Compound & Space group & Case & Theory & Remark & Result \\
\hline
La2CoAuC & P4/mmm & - & HSE & - & K0 101 GPa \\
TiW2CrN4 & P3m1 & -1.2% biaxial strain in the (0001) plane & r²SCAN & - & strain along the (0001) plane normal 0.532 % \\
Hf2ZrPbO8 & P-42m & - & r²SCAN & - & enthalpy of formation -3.09 eV per atom \\
HfMo8 & I4/mmm & - & r²SCAN & - & ρ_calc 10.82 g/cm3; ⟨dNN⟩ 2.702 Å; a-axis lattice constant 9.560 Å; length of lattice vector c 3.178 Å; average of the 8 shortest interatomic distances from the Hf site 2.818 Å \\
Ag5GaAs & P4/mmm & - & rVV10 & - & enthalpy of formation 0.10 eV per atom \\
ordered NbGa0.75Al0.25 & Pmm2 & - & PET-OMat-S (machine-learned potential) & - & K0 145 GPa \\
HfNb3Si2Ge2 & Pm & - & PET-MAD-S 1.6 (machine-learned potential) & - & enthalpy of formation -0.57 eV per atom \\
C24H12Cl4N4O2S8 & P-1 & at 1 gigapascals & HSE06+D3(BJ) & - & near-Fermi-level density of states (DOS, window half-width ≈ 0.4 eV) 0.059 states/eV per atom \\
C12H20CoN2O12 & C2/m & - & rVV10 & - & smallest first-neighbour distance of carbon 1.086 Å; longest C bond length in the first coordination shell 1.508 Å \\
SrCaPt4Sb4 & P4mm & +4.5% biaxial strain in the (001) plane, other dimensions held & MACE-MPA-0 (machine-learned potential) & - & strain energy 40.11 meV atom⁻¹; half-trace of the in-plane stress tensor (compression negative) 5.429 GPa \\
CoIrAgCu & Pmm2 & - & GGA-PBEsol & - & total magnetic moment per atom 0.49 μB per atom \\
Pb3Sn2HgS6 & C2/m & - & GGA-PBEsol & - & K0 52 GPa \\
Ti3Mo2C2N3 & R3m & at 5 GPa & AM05 & - & computed electronic band gap 0.00 eV \\
YNi3Al2 & Cmmm & - & PET-OMat-S (machine-learned potential) & - & enthalpy of formation -0.60 eV per atom \\
W3Ag2Ni & P4/mmm & - & GGA-PBEsol & - & C33 311.8 GPa; C44 120.8 GPa; ν_VRH 0.354; speed of sound (longitudinal, polycrystalline) 4.673 km s⁻¹; transverse acoustic velocity vT in polycrystalline form 2.220 km s⁻¹; elastic Debye temperature θD 302.1 K \\
Na6CrFeSi2C2O14 & Pm & +2.25% shear strain between [010] and [100] & r²SCAN & not the ground state & largest on-site spin moment 4.010 μB; strain energy 0.628 meV atom⁻¹; shear stress 0.781 GPa \\
urea (CH4N2O) & - & at 6 gigapascals & rVV10 & - & softest optical mode frequency at q = 0 (negative if unstable) -59.81 cm⁻¹ \\
MgAg2GeSe4 & I-42m & - & r²SCAN & - & V/N 25.8 Å³/atom \\
CsRbZnFeH6 & P3m1 & - & HSE & - & K0 27 GPa \\
Ca4NiSe6 & R-3c & - & DFT-LDA & doubtful: it includes the strain energy of another functional's geometry & enthalpy of formation -1.43 eV per atom \\
Cd2Al3GaSe8 & C2 & - & DFT-LDA & - & me* 0.16 m_e \\
ZrPtSe2Te2 & P-3m1 & - & LDA (VWN) & - & computed electronic band gap 0.00 eV \\
Rh4Fe & R-3m & at 8 GPa & GGA-PBEsol & - & relative volume change -2.791 % \\
NbW3Se5Te3 & P3m1 & -1.5% uniaxial strain parallel to [0001] & rVV10 & - & V/N 23.3 Å³/atom \\